Simulation summary

Si3N4 (amorphous, surface F: 4.3 nm⁻², surface NH: 4.3 nm⁻²), etch step (*N)SiF3 + HF(g) → *NH + SiF4(g) (HF breaking the last Si-N back bond; once the site has reacted with 2 HF), at the Si atom initially coordinated to three F at 1.57, 1.58 and 1.58 Å and one N at 1.67 Å, breaking the 1.67 Å bond, 1.16 nm² supercell by r2SCAN+rVV10 (remark: its edge-sharing tetrahedra may be unusually reactive; one patch of a glass that a learned potential made; one site of one small amorphous model; the surface is metastable, as it has a lower form) -> final-state length of the newly formed N–H bond 1.01 Å